With PET-MAD-S 1.6 (machine-learned potential), we obtain for Sr2CaLaIr (space group P4/mmm) a formation energy of -0.26 eV per atom. With PBEsol, we obtain for Sc₂NbZn (space group P4/mmm) ((100) biaxial strain, ε∥ = -3.6%, ε⊥ = 0) a density of states within about 0.2 eV of the Fermi level of 0.856 states/eV per atom, a mean Fermi velocity of 3.065 10⁵ m/s, an energy relative to the unstrained cell of 35.81 meV/atom and a mean in-plane stress, positive in tension of -9.096 GPa.